YSc$_{2}$N$_{3}$ (Pmmn), (100) surface, 9.7 Å film by r2SCAN+SOC (remark: doubtful: it includes the strain energy of another functional's geometry) => surface formation energy 2.5 J m⁻²
AlSiCN (P3m1) by WC => volume per atom 10 Å^3/atom
GdPtSi, thin (110)-oriented layer, about 7 Å thick by DFT (r2SCAN) => density of states within about 0.2 eV of the Fermi energy 0.580 states/eV per atom, spin polarization ratio near the Fermi energy 10.39 %, maximum local spin moment 6.857 μB
Sr4SbBr5 (C2/m) by DFT (r2SCAN) => cell length a 19.62 Å, unit-cell parameter b 4.648 Å, unit cell dimension c 8.942 Å, mass per unit volume 3.744 g/cm^3, mean nearest-neighbour (NN) spacing 3.126 Å, angle β between the conventional lattice vectors a and c 108.6 degrees
tetradymite-type Sb$_{2}$SeTe$_{2}$, Si replacing Te, 1 in 14 by HSE06+D3(BJ) (remark: doubtful: it includes the strain energy of another functional's geometry) => substitution energy E$_{sub}$ 1.9 eV
Li2CdSiTe2Se2 (C2) by rev-vdW-DF2 => CBM effective mass 0.17 mₑ
YPd$_{8}$Ga$_{4}$ (C2/m), neutral Pd interstitial, 26-atom cell by DFT (r2SCAN) => maximum displacement of a host atom from its unrelaxed position 1.051 Å
Ba$_{3}$SrPt$_{3}$ (R-3), (11-20) surface, 9.3 Å film by DFT (PBEsol) => surface formation energy 0.6 J m⁻²
Ra$_{2}$MgF$_{6}$ (I4/mmm) by DFT (r2SCAN) => cell length a 4.111 Å, unit cell dimension c 16.78 Å
CaLa$_{2}$ZrO$_{6}$ (R-3) by DFT (PBEsol) => incompressibility 100 GPa
Hf$_{2}$ZrTiN$_{4}$ (R-3m) by hybrid DFT (HSE06) => computed energy band gap 0.0 eV
Sc4CoRu3C8 (I-42m) by DFT (r2SCAN) => volume per atom 11 Å^3/atom
Ge$_{2}$BiGaTe$_{5}$ (R3m), neutral Ge vacancy (site 2 of 2), 36-atom cell by vdW-DF => density of states within about 0.4 eV of the Fermi energy 0.367 states/eV per atom
SrZrN$_{2}$ (Imma) by DFT (r2SCAN) => density of states within about 0.4 eV of the Fermi energy 0.169 states/eV per atom
Zr$_{2}$TiZn$_{3}$ (P4/mmm), (101) surface, 6.1 Å film by hybrid DFT (HSE06) => computed energy band gap 0.0 eV
Al$_{7}$P$_{6}$As (R3m), neutral P vacancy (site 5 of 6), 56-atom cell by hybrid DFT (HSE06) (remark: doubtful) => computed largest energy gap near the Fermi level 0.690 eV, net spin magnetisation per cell 0.500 μB, maximum local spin moment 0.049 μB